Relaxed structures from a DFT study of interstitial Co in Ta2O5 (C2/c)

They can include metastable forms and reference structures, such as a clean host or a free molecule. Learned potentials proposed many of the starting structures, and made any amorphous part.

A periodic cell (CoO50Ta20, charge +2, atomic moments summing to 2.9 μB), relaxed in r2SCAN with forces of up to 0.32 eV/Å left:
71
Lattice="6.4114 -7.3006 0.0282 -7.7548 -2.4335 5.341 -5.068 -7.3006 -5.3974" pbc="T T T"
Ta -0.786 -13.448 -4.087
Ta -3.603 -10.942 -3.972
O -5.386 -6.805 -4.031
Ta -3.578 -6.217 -3.905
O -1.779 -14.963 -3.361
O -1.753 -10.079 -3.376
O -4.265 -9.452 -2.855
O 2.098 -11.876 -2.836
O -0.758 -12.427 -2.551
O -7.165 -10.021 -2.559
O -0.753 -7.561 -2.541
O -3.264 -11.819 -2.024
O 3.152 -9.378 -1.957
O -3.269 -6.943 -2.003
Ta -7.826 -8.535 -1.452
Ta -1.409 -10.921 -1.421
O -6.065 -7.799 -1.365
Ta -1.399 -6.043 -1.425
Ta -4.187 -13.374 -1.337
O -6.066 -12.733 -1.28
O 0.368 -10.226 -1.318
Ta -4.29 -8.506 -1.27
O 0.362 -5.335 -1.313
Ta 2.146 -10.915 -1.206
Ta 2.126 -6.055 -1.207
O -2.481 -14.274 -0.698
O -8.839 -11.824 -0.723
O -2.441 -9.382 -0.698
O 3.983 -6.941 -0.657
O -2.434 -4.514 -0.687
O -4.953 -10.012 -0.171
O -4.95 -5.153 -0.183
O 1.47 -2.714 -0.156
O -4.991 -14.851 -0.092
O 1.473 -7.577 -0.123
O -7.833 -14.316 0.122
O -1.494 -11.909 0.135
O -7.825 -9.476 0.133
O -1.418 -7.017 0.148
O -1.411 -2.154 0.172
O -10.337 -10.111 0.643
Co -6.211 -13.504 0.749
O -4.023 -12.539 0.714
O -3.941 -7.655 0.669
O 2.493 -5.21 0.707
O -3.932 -2.797 0.677
Ta -8.507 -10.959 1.239
Ta -2.074 -8.51 1.233
O -6.698 -11.707 1.35
O -0.322 -9.27 1.33
O -6.765 -6.817 1.299
Ta -8.537 -6.098 1.25
Ta -2.064 -3.67 1.252
Ta 1.446 -8.572 1.431
Ta -4.995 -6.125 1.378
O -0.304 -4.387 1.373
Ta -4.883 -10.85 1.458
O -3.108 -10.075 1.998
O -9.545 -7.655 1.984
O -3.111 -5.221 1.987
O -5.665 -9.441 2.535
O 0.769 -7.049 2.532
O -5.624 -4.612 2.496
O -2.091 -7.581 2.823
O -8.513 -5.128 2.807
O -4.613 -6.962 3.349
O -4.61 -2.095 3.356
Ta -2.82 -6.048 3.837
Ta -2.751 -10.927 3.97
O -0.978 -10.224 4.041
Ta -5.625 -3.649 4.058

A periodic cell (CoO50Ta20, charge -1), relaxed in r2SCAN with forces of up to 0.19 eV/Å left:
71
Lattice="6.4114 -7.3006 0.0282 -7.7548 -2.4335 5.341 -5.068 -7.3006 -5.3974" pbc="T T T"
Ta -0.747 -13.365 -4.088
O -5.394 -6.826 -4.066
Ta -3.619 -6.134 -4.009
Ta -3.605 -10.996 -3.944
O -1.725 -14.963 -3.377
O -1.781 -10.087 -3.384
O -4.339 -9.474 -2.899
O 2.182 -11.948 -2.849
O -7.151 -10.03 -2.587
O -0.761 -7.622 -2.583
O -0.745 -12.421 -2.526
O -3.253 -11.788 -1.985
O 3.159 -9.419 -1.989
O -3.285 -6.988 -2.041
O 0.454 -10.215 -1.53
O -6.049 -12.696 -1.408
Ta -1.388 -10.846 -1.386
Ta -7.85 -8.535 -1.449
O -6.103 -7.77 -1.383
Ta -1.426 -6.138 -1.441
Ta -4.245 -13.355 -1.286
Ta 2.158 -10.959 -1.283
Ta -4.338 -8.499 -1.331
Ta 2.123 -6.096 -1.257
O 0.34 -5.408 -1.342
O -8.855 -11.863 -0.763
O -2.56 -9.355 -0.801
O -2.446 -14.297 -0.68
O 3.963 -6.973 -0.665
O -2.414 -4.589 -0.697
O -4.951 -14.889 -0.194
O -4.98 -10.02 -0.178
O 1.46 -7.612 -0.15
O -4.966 -5.149 -0.17
O 1.483 -2.764 -0.152
O -7.845 -14.345 0.103
O -1.407 -12.046 0.124
O -7.817 -9.49 0.117
O -1.405 -7.132 0.101
O -1.416 -2.199 0.132
O -10.341 -10.112 0.607
O -3.98 -7.677 0.628
O -3.879 -2.824 0.636
O -3.926 -12.537 0.687
O 2.47 -5.244 0.706
Co -0.57 -10.618 0.928
Ta -2.094 -8.69 1.141
Ta -8.502 -11.026 1.185
Ta -2.083 -3.699 1.242
O -6.733 -11.72 1.271
O -6.721 -6.846 1.344
Ta -8.517 -6.184 1.263
O -0.305 -4.416 1.335
Ta -4.962 -10.992 1.389
Ta 1.568 -8.535 1.44
Ta -4.937 -6.158 1.386
O -0.247 -9.014 1.699
O -9.517 -7.723 1.944
O -3.208 -10.116 2.026
O -3.141 -5.233 1.978
O -5.708 -4.528 2.408
O -5.671 -9.506 2.528
O 0.91 -6.966 2.542
O -2.176 -7.634 2.786
O -8.527 -5.174 2.809
O -4.667 -6.952 3.34
O -4.571 -2.131 3.361
Ta -2.771 -10.943 3.944
Ta -2.719 -6.174 3.861
O -7.387 -2.991 4.041
Ta -5.596 -3.701 4.083

A periodic cell (CoO120Ta48, charge +3), relaxed in r2SCAN:
169
Lattice="-12.8228 0 -0.0563 -3.7247 7.3006 -10.7666 -3.7247 -7.3006 -10.7666" pbc="T T T"
O -17.829 -0.355 -20.909
O -7.786 0.483 -20.158
O -10.564 -0.35 -19.525
O -13.077 0.267 -19.02
O -16.014 -0.265 -18.753
O -12.075 -2.092 -18.169
O -18.529 0.388 -18.194
Ta -10.231 -1.222 -17.567
Ta -16.612 1.248 -17.616
O -8.46 -0.503 -17.479
Ta -13.07 1.233 -17.451
O -14.853 1.95 -17.542
Ta -6.697 -1.227 -17.379
O -17.67 -2.086 -16.874
O -11.255 0.332 -16.85
O -17.668 2.782 -16.912
O -13.781 -0.273 -16.354
O -7.369 -2.722 -16.287
O -7.334 2.148 -16.335
O -16.638 0.274 -16.051
O -10.236 -2.173 -15.992
O -10.236 2.697 -16.018
O -12.756 -2.78 -15.484
O -6.336 -0.352 -15.457
O -12.742 2.069 -15.497
Ta -10.929 -3.67 -14.891
Ta -17.311 -1.215 -14.94
Ta -10.901 1.19 -14.907
O -15.541 2.911 -14.859
Ta -17.311 3.621 -14.929
O -9.146 -4.384 -14.788
O -15.548 -1.948 -14.81
Ta -13.777 -1.212 -14.782
O -9.123 0.49 -14.81
Ta -13.762 3.613 -14.78
Ta -7.392 -3.67 -14.712
Ta -7.353 1.207 -14.734
O -11.927 -0.361 -14.154
O -11.921 4.512 -14.182
O -5.492 -2.784 -14.106
O -5.509 2.08 -14.148
O -14.482 -4.613 -13.695
O -14.442 5.126 -13.677
O -8.019 -2.168 -13.602
O -14.428 0.278 -13.65
O -8.009 2.71 -13.624
O -17.307 -5.142 -13.35
O -17.319 -0.273 -13.361
O -17.322 4.597 -13.371
O -10.94 -2.715 -13.31
O -10.909 2.156 -13.337
O -13.447 -2.088 -12.828
O -7.01 0.345 -12.778
O -13.417 2.79 -12.816
O -7.002 5.219 -12.775
O -6.993 -4.522 -12.736
Ta -11.564 -6.127 -12.252
Ta -5.243 -3.65 -12.255
Ta -14.301 -3.669 -12.17
Ta -11.581 -1.177 -12.226
Ta -5.162 1.235 -12.191
O -16.215 1.944 -12.165
Ta -11.564 3.677 -12.246
Ta -5.159 6.102 -12.191
O -9.808 -5.374 -12.113
O -9.812 -0.508 -12.096
Ta -14.43 1.26 -12.089
O -9.792 4.375 -12.138
Ta -14.44 6.066 -12.107
Ta -8.041 -6.104 -12.011
Ta -8.018 -1.188 -12.036
Ta -8.015 3.664 -12.043
O -16.205 -3.025 -11.946
O -12.651 -4.546 -11.493
O -6.185 -2.098 -11.46
O -12.599 0.359 -11.492
O -6.18 2.773 -11.454
O -12.593 5.215 -11.49
O -15.104 -0.252 -10.958
O -15.103 4.593 -10.959
O -15.189 -5.103 -10.879
O -8.696 -2.707 -10.929
O -8.687 2.157 -10.929
O -8.671 7.019 -10.907
O -11.595 -7.042 -10.655
O -11.758 -2.183 -10.661
O -11.572 2.72 -10.657
O -5.142 0.248 -10.623
O -5.175 5.142 -10.622
O -5.006 -4.487 -10.509
O -7.618 -5.192 -10.099
Co -16.125 -3.662 -10.125
O -14.339 -2.852 -10.071
O -7.663 -0.358 -10.084
O -14.09 2.094 -10.124
O -7.677 4.514 -10.09
Ta -12.227 1.241 -9.559
Ta -5.86 -6.131 -9.483
Ta -12.245 -3.697 -9.511
Ta -5.865 -1.213 -9.505
O -10.473 0.493 -9.45
Ta -5.834 3.63 -9.506
Ta -12.229 6.035 -9.542
O -10.484 -4.369 -9.443
Ta -8.686 -3.656 -9.356
O -4.046 -2.026 -9.408
O -4.059 2.931 -9.413
Ta -15.108 3.633 -9.385
O -10.464 5.34 -9.436
Ta -15.081 -6.245 -9.31
Ta -15.083 -1.062 -9.322
Ta -8.698 1.213 -9.349
Ta -8.691 6.037 -9.331
O -13.3 -5.225 -8.798
O -6.854 -2.778 -8.775
O -13.281 -0.342 -8.81
O -6.854 2.083 -8.768
O -13.265 4.52 -8.801
O -3.029 -4.471 -8.36
O -9.369 -2.165 -8.264
O -3.04 0.322 -8.201
O -9.367 2.703 -8.239
O -2.941 5.151 -8.205
O -12.288 -2.704 -7.974
O -12.261 2.164 -7.968
O -5.836 -5.143 -7.929
O -5.825 -0.269 -7.937
O -5.843 4.593 -7.931
O -8.341 -4.521 -7.417
O -14.78 -2.06 -7.412
O -8.345 0.338 -7.41
O -14.771 2.784 -7.425
Ta -6.506 -3.641 -6.819
Ta -12.928 -1.195 -6.825
O -11.146 -0.502 -6.767
Ta -6.529 1.24 -6.818
Ta -12.925 3.666 -6.845
O -11.15 4.373 -6.752
O -4.723 -2.928 -6.726
Ta -9.373 -1.209 -6.686
O -4.751 1.962 -6.704
Ta -9.377 3.663 -6.661
Ta -2.952 -3.613 -6.621
Ta -2.983 1.284 -6.586
O -7.523 -2.093 -6.094
O -13.946 0.353 -6.113
O -7.535 2.778 -6.072
O -10.029 -2.722 -5.581
O -10.038 2.143 -5.566
O -3.628 -0.255 -5.514
O -12.92 -2.168 -5.274
O -6.52 0.263 -5.255
O -12.934 2.702 -5.274
O -2.617 -2.783 -4.721
O -9.021 -0.373 -4.737
O -2.621 2.095 -4.673
Ta -7.162 -1.264 -4.167
Ta -13.579 1.188 -4.169
O -5.392 -1.95 -4.052
O -11.818 0.468 -4.088
Ta -3.62 -1.23 -3.95
Ta -10.03 1.144 -4.022
O -1.786 -0.342 -3.373
O -8.226 2.078 -3.396
O -4.295 0.272 -2.832
O -7.181 -0.293 -2.577
O -9.707 0.337 -2.05
O -12.481 -0.5 -1.397
O -2.422 0.389 -0.678

A periodic cell (CoO120Ta48, charge +1, atomic moments summing to 2 μB), relaxed in r2SCAN with forces of up to 0.12 eV/Å left:
169
Lattice="-12.8228 0 -0.0563 -3.7247 7.3006 -10.7666 -3.7247 -7.3006 -10.7666" pbc="T T T"
O -17.814 -0.368 -20.893
O -7.778 0.496 -20.181
O -10.573 -0.346 -19.539
O -13.084 0.269 -19.016
O -15.982 -0.265 -18.748
O -12.075 -2.084 -18.174
O -18.491 0.353 -18.212
Ta -10.232 -1.204 -17.585
Ta -16.635 1.238 -17.625
O -8.457 -0.494 -17.5
Ta -13.084 1.239 -17.451
O -14.864 1.946 -17.541
Ta -6.686 -1.205 -17.405
O -17.666 -2.083 -16.882
O -11.25 0.346 -16.86
O -17.66 2.779 -16.891
O -7.356 -2.709 -16.296
O -13.765 -0.265 -16.338
O -7.346 2.159 -16.306
O -16.644 0.273 -16.056
O -10.239 -2.165 -16.015
O -10.234 2.703 -16.031
O -12.754 -2.776 -15.487
O -6.335 -0.347 -15.466
O -12.742 2.082 -15.501
Ta -10.916 -3.668 -14.9
Ta -17.314 -1.227 -14.94
Ta -10.904 1.195 -14.913
O -15.535 2.918 -14.851
Ta -17.307 3.625 -14.934
O -9.138 -4.379 -14.812
O -15.542 -1.937 -14.84
Ta -13.768 -1.222 -14.768
O -9.127 0.49 -14.82
Ta -13.758 3.627 -14.768
Ta -7.366 -3.672 -14.726
Ta -7.354 1.197 -14.727
O -11.925 -0.346 -14.172
O -11.92 4.517 -14.181
O -5.513 -2.779 -14.138
O -5.509 2.087 -14.147
O -14.441 -4.601 -13.679
O -14.432 5.129 -13.653
O -8.027 -2.166 -13.617
O -14.432 0.271 -13.641
O -8.017 2.704 -13.615
O -17.316 -5.134 -13.358
O -17.322 -0.268 -13.368
O -17.316 4.597 -13.369
O -10.916 -2.7 -13.332
O -10.906 2.164 -13.346
O -6.999 -4.516 -12.768
O -13.417 -2.083 -12.817
O -7.009 0.346 -12.782
O -13.417 2.778 -12.814
O -7.003 5.22 -12.78
Ta -11.567 -6.09 -12.239
Ta -5.184 -3.617 -12.23
O -16.198 -2.937 -12.151
Ta -11.575 -1.189 -12.223
Ta -5.166 1.24 -12.198
O -16.21 1.937 -12.159
Ta -11.572 3.669 -12.233
Ta -5.16 6.104 -12.197
O -9.798 -5.364 -12.132
Ta -14.353 -3.65 -12.124
Ta -8.027 -1.197 -12.052
O -9.803 -0.486 -12.132
Ta -14.432 1.241 -12.074
O -9.798 4.377 -12.139
Ta -14.434 6.092 -12.085
Ta -8.022 -6.068 -12.036
Ta -8.021 3.673 -12.046
O -12.594 -4.523 -11.508
O -6.185 -2.084 -11.465
O -12.598 0.348 -11.487
O -6.182 2.784 -11.462
O -12.592 5.212 -11.493
O -15.096 -5.188 -10.985
O -15.102 -0.283 -10.958
O -15.101 4.593 -10.959
O -8.694 -2.7 -10.932
O -8.695 2.172 -10.927
O -8.681 7.033 -10.923
O -11.585 -7.037 -10.661
O -11.615 -2.169 -10.658
O -11.582 2.707 -10.659
O -5.121 -4.56 -10.585
O -5.179 0.279 -10.626
O -5.17 5.143 -10.627
O -7.653 -5.207 -10.097
Co -16.118 -3.616 -10.096
O -14.114 -2.82 -10.098
O -7.699 -0.34 -10.097
O -14.096 2.083 -10.123
O -7.677 4.523 -10.097
Ta -5.848 -6.118 -9.506
O -10.466 -4.384 -9.453
Ta -12.237 -3.673 -9.526
Ta -5.897 -1.193 -9.506
Ta -12.25 1.211 -9.543
Ta -5.837 3.633 -9.512
O -10.467 5.351 -9.45
Ta -12.241 6.052 -9.542
Ta -15.085 -6.162 -9.37
Ta -8.69 -3.664 -9.364
O -4.109 -1.911 -9.387
Ta -15.095 -1.183 -9.359
O -10.479 0.497 -9.449
Ta -8.709 1.221 -9.351
O -4.062 2.929 -9.42
Ta -15.11 3.633 -9.387
Ta -8.694 6.06 -9.356
O -13.275 -5.214 -8.813
O -6.858 -2.774 -8.779
O -13.274 -0.345 -8.802
O -6.862 2.095 -8.772
O -13.265 4.519 -8.803
O -9.367 -2.166 -8.254
O -2.967 -4.571 -8.233
O -2.977 0.289 -8.209
O -9.376 2.716 -8.24
O -2.951 5.141 -8.214
O -12.25 -2.703 -7.967
O -12.256 2.168 -7.969
O -5.833 -5.135 -7.949
O -5.854 -0.252 -7.932
O -5.842 4.6 -7.942
O -8.342 -4.518 -7.418
O -14.765 -2.083 -7.428
O -8.357 0.352 -7.409
O -14.766 2.784 -7.434
Ta -12.925 3.67 -6.851
Ta -6.507 -3.633 -6.831
Ta -12.921 -1.194 -6.844
O -11.143 -0.493 -6.764
Ta -6.52 1.252 -6.816
O -11.151 4.382 -6.758
O -4.725 -2.926 -6.736
Ta -9.367 -1.2 -6.683
O -4.74 1.951 -6.724
Ta -9.376 3.679 -6.666
Ta -2.953 -3.619 -6.609
Ta -2.965 1.252 -6.63
O -7.522 -2.088 -6.101
O -13.94 0.35 -6.113
O -7.535 2.792 -6.083
O -10.031 -2.708 -5.569
O -10.036 2.156 -5.566
O -3.624 -0.265 -5.526
O -12.922 -2.166 -5.283
O -6.518 0.272 -5.257
O -12.929 2.705 -5.281
O -2.609 -2.782 -4.702
O -9.018 -0.361 -4.735
O -2.614 2.089 -4.689
Ta -7.172 -1.248 -4.155
Ta -13.589 1.198 -4.167
O -5.396 -1.946 -4.058
O -11.817 0.485 -4.086
Ta -3.625 -1.228 -3.957
Ta -10.035 1.176 -4.009
O -1.784 -0.344 -3.377
O -8.203 2.08 -3.409
O -4.295 0.273 -2.843
O -7.176 -0.281 -2.581
O -9.694 0.342 -2.049
O -12.482 -0.497 -1.397
O -2.441 0.367 -0.69

A periodic cell (CoO120Ta48, charge +2, atomic moments summing to 2.9 μB), relaxed in r2SCAN:
169
Lattice="-12.8228 0 -0.0563 -3.7247 7.3006 -10.7666 -3.7247 -7.3006 -10.7666" pbc="T T T"
O -17.811 -0.377 -20.9
O -7.782 0.496 -20.174
O -10.573 -0.363 -19.532
O -13.078 0.264 -19.02
O -15.984 -0.269 -18.749
O -12.074 -2.091 -18.169
O -18.491 0.352 -18.196
Ta -10.229 -1.22 -17.574
Ta -16.612 1.245 -17.622
O -8.458 -0.498 -17.491
Ta -13.069 1.232 -17.452
O -14.849 1.947 -17.539
Ta -6.691 -1.22 -17.39
O -17.665 -2.087 -16.877
O -11.248 0.337 -16.859
O -17.649 2.779 -16.886
O -7.367 -2.718 -16.299
O -13.768 -0.27 -16.345
O -7.336 2.161 -16.295
O -16.63 0.273 -16.051
O -10.235 -2.169 -15.999
O -10.228 2.694 -16.036
O -12.754 -2.778 -15.484
O -6.331 -0.352 -15.462
O -12.734 2.077 -15.502
Ta -10.93 -3.667 -14.893
Ta -17.306 -1.213 -14.948
Ta -10.896 1.193 -14.913
O -15.525 2.912 -14.851
Ta -17.296 3.617 -14.922
O -9.151 -4.387 -14.806
O -15.541 -1.943 -14.825
Ta -13.769 -1.213 -14.772
O -9.123 0.485 -14.814
Ta -13.748 3.622 -14.778
Ta -7.393 -3.678 -14.728
Ta -7.351 1.196 -14.721
O -11.921 -0.352 -14.166
O -11.913 4.518 -14.184
O -5.51 -2.783 -14.142
O -5.501 2.081 -14.143
O -14.457 -4.613 -13.662
O -14.431 5.13 -13.67
O -8.02 -2.167 -13.614
O -14.424 0.282 -13.649
O -8.009 2.702 -13.613
O -17.314 -5.144 -13.369
O -17.317 -0.275 -13.364
O -17.309 4.591 -13.36
O -10.928 -2.706 -13.32
O -10.899 2.164 -13.346
O -7.01 -4.524 -12.774
O -13.434 -2.084 -12.813
O -7.002 0.345 -12.775
O -13.405 2.792 -12.818
O -6.996 5.215 -12.778
Ta -5.219 -3.618 -12.288
Ta -11.573 -6.101 -12.236
Ta -11.57 -1.177 -12.223
Ta -5.155 1.24 -12.197
O -16.205 1.948 -12.168
Ta -11.556 3.681 -12.247
Ta -5.154 6.098 -12.195
O -9.808 -5.369 -12.124
Ta -14.348 -3.647 -12.128
O -16.219 -3.001 -12.053
O -9.798 -0.494 -12.115
Ta -14.421 1.264 -12.089
O -9.785 4.382 -12.141
Ta -14.432 6.072 -12.099
Ta -8.037 -6.086 -12.026
Ta -8.016 -1.196 -12.043
Ta -8.009 3.668 -12.043
O -12.633 -4.532 -11.489
O -6.174 -2.085 -11.466
O -12.59 0.362 -11.492
O -6.174 2.78 -11.457
O -12.585 5.212 -11.495
O -15.093 -0.248 -10.967
O -15.098 4.588 -10.962
O -15.145 -5.116 -10.874
O -8.686 -2.704 -10.932
O -8.686 2.166 -10.926
O -8.686 7.018 -10.92
O -11.588 -7.042 -10.654
O -11.66 -2.165 -10.659
O -11.561 2.722 -10.661
O -5.149 -4.581 -10.62
O -5.151 0.275 -10.622
O -5.165 5.143 -10.62
O -7.664 -5.217 -10.097
O -14.196 -2.803 -10.076
O -7.668 -0.346 -10.088
O -14.08 2.096 -10.126
O -7.67 4.516 -10.091
Co -3.511 -3.718 -9.928
Ta -12.219 1.243 -9.557
Ta -5.866 -6.147 -9.505
O -10.486 -4.356 -9.453
Ta -12.264 -3.666 -9.523
Ta -5.872 -1.189 -9.503
O -10.465 0.496 -9.45
Ta -5.828 3.632 -9.509
Ta -12.225 6.037 -9.539
Ta -8.697 -3.665 -9.362
O -4.044 -1.919 -9.397
O -4.054 2.928 -9.415
Ta -15.104 3.634 -9.385
O -10.461 5.331 -9.442
Ta -15.067 -6.229 -9.331
Ta -15.04 -1.092 -9.347
Ta -8.694 1.219 -9.348
Ta -8.693 6.043 -9.348
O -13.277 -5.225 -8.794
O -6.84 -2.773 -8.785
O -13.256 -0.33 -8.803
O -6.852 2.09 -8.768
O -13.261 4.519 -8.802
O -9.354 -2.161 -8.258
O -2.971 -4.582 -8.217
O -2.986 0.322 -8.209
O -9.368 2.709 -8.238
O -2.943 5.148 -8.213
O -5.832 -5.13 -7.966
O -12.266 -2.698 -7.964
O -12.247 2.172 -7.97
O -5.833 -0.255 -7.93
O -5.837 4.591 -7.932
O -8.338 -4.52 -7.422
O -14.763 -2.067 -7.415
O -8.343 0.35 -7.407
O -14.762 2.787 -7.429
Ta -6.502 -3.635 -6.832
Ta -12.915 -1.199 -6.822
O -11.136 -0.497 -6.762
Ta -6.521 1.252 -6.814
Ta -12.923 3.668 -6.846
O -11.148 4.381 -6.754
O -4.715 -2.933 -6.741
Ta -9.361 -1.201 -6.685
O -4.74 1.96 -6.713
Ta -9.377 3.671 -6.663
Ta -2.938 -3.609 -6.59
Ta -2.97 1.271 -6.605
O -7.513 -2.088 -6.096
O -13.938 0.351 -6.116
O -7.535 2.786 -6.077
O -10.022 -2.715 -5.579
O -10.037 2.155 -5.559
O -3.619 -0.264 -5.523
O -12.909 -2.166 -5.266
O -6.513 0.274 -5.252
O -12.926 2.701 -5.279
O -2.601 -2.783 -4.693
O -9.016 -0.361 -4.733
O -2.617 2.092 -4.686
Ta -7.161 -1.246 -4.158
Ta -13.58 1.186 -4.175
O -5.391 -1.947 -4.055
O -11.813 0.473 -4.084
Ta -10.03 1.163 -4.009
Ta -3.62 -1.226 -3.95
O -1.782 -0.349 -3.375
O -8.217 2.081 -3.397
O -4.298 0.269 -2.841
O -7.182 -0.28 -2.576
O -9.699 0.338 -2.043
O -12.476 -0.499 -1.395
O -2.449 0.355 -0.69

A periodic cell (CoO120Ta48, charge +4, atomic moments summing to 1 μB), relaxed in r2SCAN:
169
Lattice="-12.8228 0 -0.0563 -3.7247 7.3006 -10.7666 -3.7247 -7.3006 -10.7666" pbc="T T T"
O -17.844 -0.344 -20.92
O -7.788 0.489 -20.187
Ta -18.812 1.022 -20.03
O -10.563 -0.355 -19.521
O -13.071 0.271 -19.03
O -16.036 -0.255 -18.761
O -12.082 -2.092 -18.172
O -18.55 0.394 -18.187
Ta -10.231 -1.236 -17.559
Ta -16.594 1.273 -17.632
O -14.843 1.963 -17.551
O -8.467 -0.504 -17.483
Ta -13.056 1.23 -17.458
Ta -6.713 -1.25 -17.368
O -17.679 -2.085 -16.874
O -11.257 0.329 -16.853
O -17.669 2.785 -16.923
O -13.788 -0.27 -16.369
O -7.392 -2.739 -16.294
O -7.335 2.147 -16.345
O -16.627 0.292 -16.058
O -10.236 -2.177 -15.981
O -10.233 2.694 -16.023
O -12.763 -2.779 -15.49
O -6.339 -0.357 -15.463
O -12.74 2.066 -15.502
Ta -17.296 -1.177 -14.97
Ta -10.963 -3.666 -14.89
Ta -10.899 1.194 -14.908
O -15.543 2.906 -14.866
Ta -17.311 3.616 -14.93
O -9.176 -4.406 -14.794
O -15.549 -1.946 -14.815
Ta -13.785 -1.198 -14.792
O -9.124 0.487 -14.812
Ta -13.763 3.609 -14.788
Ta -7.44 -3.696 -14.721
Ta -7.355 1.211 -14.741
O -11.928 -0.366 -14.153
O -5.511 2.075 -14.153
O -11.923 4.511 -14.186
O -5.478 -2.784 -14.112
O -14.504 -4.615 -13.694
O -14.429 0.288 -13.662
O -14.448 5.124 -13.691
O -8.012 -2.18 -13.611
O -8.009 2.709 -13.631
O -17.323 -0.275 -13.369
O -17.327 4.594 -13.374
O -17.31 -5.162 -13.336
O -10.955 -2.723 -13.304
O -10.911 2.154 -13.336
O -13.46 -2.083 -12.842
O -7.011 0.337 -12.781
O -13.418 2.795 -12.822
O -7.005 5.22 -12.775
O -6.996 -4.523 -12.745
Ta -5.27 -3.626 -12.352
Ta -11.57 -6.142 -12.26
Ta -11.565 3.685 -12.257
Ta -14.3 -3.655 -12.187
Ta -11.583 -1.169 -12.231
Ta -5.163 1.233 -12.194
O -16.218 1.945 -12.172
Ta -5.16 6.1 -12.193
O -9.815 -5.377 -12.11
O -9.813 -0.52 -12.093
Ta -14.432 1.266 -12.095
O -9.792 4.376 -12.141
Ta -14.449 6.058 -12.119
Ta -8.053 -6.119 -12.003
Ta -8.016 -1.193 -12.044
Ta -8.016 3.659 -12.046
O -16.224 -3.043 -11.942
O -12.689 -4.553 -11.489
O -6.187 -2.116 -11.464
O -12.599 0.362 -11.497
O -6.18 2.768 -11.455
O -12.599 5.22 -11.491
O -15.104 -0.248 -10.968
O -15.109 4.594 -10.965
O -8.695 -2.714 -10.938
O -8.686 2.148 -10.937
O -8.667 7.016 -10.902
O -15.225 -5.068 -10.843
O -11.606 -7.039 -10.654
O -11.796 -2.191 -10.672
O -11.571 2.731 -10.658
O -5.127 0.234 -10.629
O -5.182 5.144 -10.62
O -4.965 -4.447 -10.485
O -7.592 -5.182 -10.108
Co -16.178 -3.69 -10.139
O -14.398 -2.856 -10.08
O -7.652 -0.37 -10.088
O -14.093 2.095 -10.127
O -7.683 4.509 -10.09
Ta -12.219 1.258 -9.571
Ta -5.879 -6.154 -9.478
Ta -12.242 -3.703 -9.519
Ta -5.871 -1.206 -9.51
O -10.473 0.487 -9.456
Ta -5.835 3.628 -9.507
Ta -12.237 6.033 -9.547
O -10.486 -4.367 -9.448
Ta -8.683 -3.646 -9.359
O -4.027 -2.056 -9.422
Ta -8.701 1.214 -9.352
O -4.062 2.929 -9.413
Ta -15.112 3.633 -9.39
O -10.474 5.337 -9.435
Ta -15.071 -1.031 -9.319
Ta -8.702 6.018 -9.324
O -13.314 -5.224 -8.797
O -6.849 -2.782 -8.781
O -13.285 -0.342 -8.82
O -6.856 2.076 -8.771
O -13.272 4.523 -8.802
O -3.059 -4.476 -8.374
O -9.366 -2.163 -8.274
O -3.067 0.318 -8.206
O -9.372 2.701 -8.247
O -2.942 5.159 -8.212
O -12.298 -2.706 -7.987
O -12.267 2.16 -7.965
O -5.833 -5.147 -7.938
O -5.822 -0.275 -7.942
O -5.85 4.586 -7.927
O -8.335 -4.521 -7.426
O -14.783 -2.061 -7.418
O -8.344 0.334 -7.415
O -14.78 2.78 -7.427
Ta -6.504 -3.644 -6.826
Ta -12.933 -1.201 -6.827
O -11.149 -0.509 -6.774
Ta -6.539 1.241 -6.82
Ta -12.934 3.658 -6.846
O -11.16 4.37 -6.755
O -4.723 -2.925 -6.734
Ta -9.379 -1.212 -6.688
O -4.758 1.961 -6.699
Ta -9.392 3.655 -6.665
Ta -2.956 -3.604 -6.619
Ta -2.995 1.285 -6.583
O -7.522 -2.096 -6.095
O -13.951 0.348 -6.112
O -7.545 2.775 -6.075
O -10.028 -2.728 -5.592
O -10.047 2.142 -5.566
O -3.632 -0.259 -5.516
O -12.922 -2.172 -5.276
O -6.525 0.261 -5.257
O -12.948 2.703 -5.266
O -2.622 -2.786 -4.733
O -9.028 -0.374 -4.744
O -2.636 2.094 -4.672
Ta -7.161 -1.269 -4.178
Ta -13.581 1.179 -4.173
O -5.395 -1.953 -4.052
O -11.827 0.458 -4.093
Ta -10.037 1.135 -4.023
Ta -3.622 -1.23 -3.949
O -1.793 -0.346 -3.375
O -8.246 2.078 -3.391
O -4.299 0.274 -2.833
O -7.187 -0.295 -2.581
O -9.718 0.338 -2.055
O -12.486 -0.497 -1.405
O -2.415 0.403 -0.677
